## a-InGaZnO4 (low density, 4.75 g/cc), O vacancy (charge +1; the missing O was bonded to 2 In and 1 Zn; nearest metals In at 2.1 Å, Zn at 2.4 Å, Zn at 2.8 Å, Zn at 3.7 Å and Ga at 4.0 Å)
LAK on r²SCAN geometries results
remark: not checked against measurements; a learned potential made the glass; this form is never the stable one in HSE06
RMS field spread σB of the whole In, Ga and H EPR hyperfine pattern about its center of gravity: 711.4 mT
residual In, Ga and H hyperfine-induced ESR width without the dominant nucleus (SD of the full spectrum about its centre): 4.5 mT
normalized participation ratio of the spin density (~170-atom cell): 0.020

## amorphous In-Ga oxide (In:Ga = 3:1), In atom (bonded to 5 O at 2.01 to 2.34 Å), defect-free, quenched sample 5
HSE06 on r²SCAN geometries results
remark: such values missed their lab check, which had only other elements; a learned potential made the glass
indium-115 quadrupolar coupling C_Q: -363 MHz